DFT results

- MnFeCo2Pt2Ni2 (space group P4mm), 1 + 1 superlattice: PET-OMat-S (machine-learned potential) VRH shear modulus G 86.50 GPa, VRH-averaged elastic modulus E 223.2 GPa, maximum zone-centre phonon frequency ω_max of the modelled cell 258.2 1/cm, Hill-averaged Poisson ratio 0.290, speed of sound (longitudinal, polycrystalline) 4.889 km/s, polycrystalline shear wave velocity 2.659 km/s
- V6NiSi (space group Pm-3), 1 + 1 superlattice: MACE-MPA-0 (machine-learned potential) VRH shear modulus G 75.11 GPa, VRH-averaged elastic modulus E 195.4 GPa, maximum zone-centre phonon frequency ω_max of the modelled cell 280.6 1/cm, Hill-averaged Poisson ratio 0.301, speed of sound (longitudinal, polycrystalline) 6.401 km/s, polycrystalline shear wave velocity 3.415 km/s
- VNbCN (space group Pm): MACE-MPA-0 (machine-learned potential) VRH shear modulus G 107.8 GPa, VRH-averaged elastic modulus E 290.3 GPa, maximum zone-centre phonon frequency ω_max of the modelled cell 589.1 1/cm, Hill-averaged Poisson ratio 0.347, speed of sound (longitudinal, polycrystalline) 8.178 km/s, polycrystalline shear wave velocity 3.963 km/s
- Cs2CdPbF6 (space group R-3m), 2 + 2 superlattice: PET-MAD-S 1.6 (machine-learned potential) VRH shear modulus G 21.21 GPa, VRH-averaged elastic modulus E 55.89 GPa, Hill-averaged Poisson ratio 0.318, speed of sound (longitudinal, polycrystalline) 3.697 km/s, polycrystalline shear wave velocity 1.912 km/s, Debye temperature (elastic) 234.7 K